{"compound": "Hf4AuN2S", "space_group": "#187", "method": "PET-OMat-S (machine-learned potential)", "bulk modulus [GPa]": 166}
{"compound": "TaSiP", "space_group": "#129", "method": "DFT-PBEsol", "bulk modulus [GPa]": 190}
{"compound": "MgScZn4", "space_group": "Pmmm", "method": "DFT-r2SCAN", "bulk modulus [GPa]": 75}
{"compound": "Ca2PtSe", "space_group": "P4/mmm", "method": "DFT-PBEsol", "bulk modulus [GPa]": 55}
{"compound": "GaB2P3", "space_group": "#156", "method": "DFT-PBEsol", "bulk modulus [GPa]": 123}
{"compound": "LaAgPt2Tl2", "space_group": "#66", "method": "DFT-PBEsol", "bulk modulus [GPa]": 110}
{"compound": "Sc3HfZn4", "space_group": "#123", "method": "MACE-MPA-0 (machine-learned potential)", "bulk modulus [GPa]": 70}
{"compound": "Ba2TlNbO6", "space_group": "Fm-3m", "method": "SevenNet-l3i5 (machine-learned potential)", "bulk modulus [GPa]": 117}